{"formula": "HfZr3Se8", "sg": "I-42m, #121", "xc": "DFT-PBEsol", "formation enthalpy [eV/atom]": -1.09}
{"formula": "B4AsSb3", "sg": "Amm2, #38", "xc": "PBE+D3(BJ)", "formation enthalpy [eV/atom]": 0.34}